Relaxed structures from a DFT study of the reaction Ru(acac)2(CO)2* → Ru(CH3C(O)CHC(CH2)O)(acac)(CO)2* + H* on Ru(10-15) precovered with 5.9 NH per nm²

They can include metastable forms and reference structures, such as a clean host or a free molecule. Learned potentials proposed many of the starting structures, and made any amorphous part.

A slab (H10N10Ru100), relaxed in rev-vdW-DF2 with the first 50 atoms held:
120
Lattice="14.2115 0 0 -6.4626 11.9131 0 0 0 27.5" pbc="T T F"
Ru 7.378 0.919 6
Ru 6.086 3.301 6
Ru 4.793 5.684 6
Ru 3.501 8.067 6
Ru 2.208 10.449 6
Ru 0.273 0.148 6.134
Ru -1.02 2.53 6.134
Ru -2.312 4.913 6.134
Ru -3.605 7.296 6.134
Ru -4.897 9.678 6.134
Ru 4.793 1.058 6.803
Ru 3.501 3.441 6.803
Ru 2.208 5.824 6.803
Ru 0.916 8.206 6.803
Ru -0.377 10.589 6.803
Ru 11.899 0.287 6.937
Ru 10.607 2.67 6.937
Ru 9.314 5.053 6.937
Ru 8.022 7.435 6.937
Ru 6.729 9.818 6.937
Ru 2.208 1.198 7.607
Ru 0.916 3.581 7.607
Ru -0.377 5.963 7.607
Ru -1.669 8.346 7.607
Ru -2.962 10.729 7.607
Ru 9.314 0.427 7.741
Ru 8.022 2.81 7.741
Ru 6.729 5.192 7.741
Ru 5.437 7.575 7.741
Ru 4.144 9.957 7.741
Ru -0.377 1.338 8.41
Ru -1.669 3.72 8.41
Ru -2.962 6.103 8.41
Ru -4.254 8.485 8.41
Ru -5.547 10.868 8.41
Ru 6.729 0.567 8.544
Ru 5.437 2.949 8.544
Ru 4.144 5.332 8.544
Ru 2.852 7.714 8.544
Ru 1.559 10.097 8.544
Ru 11.25 1.477 9.214
Ru 9.957 3.86 9.214
Ru 8.665 6.242 9.214
Ru 7.372 8.625 9.214
Ru 6.08 11.008 9.214
Ru 4.144 0.706 9.348
Ru 2.852 3.089 9.348
Ru 1.559 5.471 9.348
Ru 0.267 7.854 9.348
Ru -1.026 10.237 9.348
Ru 8.67 1.614 9.996
Ru 7.394 4.012 10.044
Ru 6.084 6.38 10.013
Ru 4.805 8.754 10.017
Ru 3.511 11.167 10.026
Ru 1.563 0.858 10.114
Ru 0.265 3.226 10.131
Ru -1.014 5.598 10.122
Ru -2.332 8.012 10.136
Ru -3.6 10.359 10.135
Ru 6.092 1.748 10.791
Ru 4.78 4.15 10.791
Ru 3.493 6.522 10.774
Ru 2.181 8.899 10.778
Ru 0.916 11.287 10.776
Ru 13.161 0.974 10.939
Ru 11.898 3.38 10.927
Ru 10.565 5.734 10.945
Ru 9.321 8.141 10.938
Ru 8 10.503 10.936
Ru 3.448 1.864 11.619
Ru 2.148 4.255 11.59
Ru 0.841 6.663 11.603
Ru -0.42 8.988 11.603
Ru -1.721 11.404 11.593
Ru 5.406 10.629 11.746
Ru 10.648 1.092 11.797
Ru 9.288 3.524 11.84
Ru 8.032 5.856 11.844
Ru 6.705 8.306 11.829
Ru -1.67 6.797 12.309
Ru -4.257 11.579 12.305
Ru 1.001 2.049 12.365
Ru -0.306 4.49 12.374
Ru -2.855 9.249 12.376
Ru 6.61 3.584 12.539
Ru 3.99 8.413 12.469
Ru 2.791 10.687 12.475
Ru 7.93 1.156 12.636
Ru 5.264 5.99 12.644
N 9.599 2.045 13.201
Ru 12.676 2.234 13.205
Ru 11.281 4.636 13.197
Ru 2.801 6.163 13.22
N 6.931 6.854 13.198
Ru 10.059 6.942 13.217
Ru 1.576 8.569 13.22
Ru 8.694 9.419 13.207
Ru 0.253 10.909 13.22
Ru 7.382 11.698 13.182
Ru 5.492 1.435 13.342
Ru 4.19 3.79 13.337
N 9.294 5.053 13.432
N 6.678 9.807 13.402
N -3.846 8.733 14.043
N 0.116 1.473 14.081
N -1.272 4.041 14.085
H 9.891 2.229 14.169
H 7.254 7.04 14.157
H 6.149 9.546 14.243
H 8.765 4.759 14.262
N 7.026 0.57 14.379
N 5.763 3.124 14.371
N 4.276 5.546 14.386
H 0.551 1.65 14.993
H -0.859 4.299 14.989
H -3.43 8.961 14.952
H 7.329 0.764 15.34
H 6.054 3.288 15.342
H 4.604 5.683 15.349
